Simulation summary

With PBEsol, we obtain for a surface Pt vacancy on Pt-terminated Pt2Si(101) (I4/mmm phase) (bulk-truncated surface, most stable termination) (remark: not checked against measurements; this ideal face wouldn't be stable in equilibrium) an effective formation energy, measured from the perfectly stoichiometric bulk crystal at 300 °C of -0.10 eV.